Simulation summary

## tetragonal BaPdPtSn2(001) surface (space group P4/nmm, #129), top layer half a layer of Ba, then Sn
r2SCAN results
WF: 1.97 eV

## tetragonal CoPd8(100) surface (space group I4/mmm, #139), top layer 3 Pd, then CoPd2
r2SCAN results
WF: 4.60 eV

## Zr6CO (space group R32), (10-11) surface, ending in Zr over O
r2SCAN results
WF: 3.07 eV

## cubic dititanium carbide(110) surface, top layer Ti2C, then Ti2C
r2SCAN results
WF: 2.87 eV